Calculated properties

At the r2SCAN+rVV10 level, polar orthorhombic (Pca21) ZrO2 with Ge on 6.25% of the cation sites ((001) film at +1% biaxial strain, one quasi-random Zr30Ge2O64 cell) shows a Bader charge of Ge (average) of 2.51 e, a Bader charge of Zr (average) of 2.69 e and a Bader charge of O (average) of -1.34 e.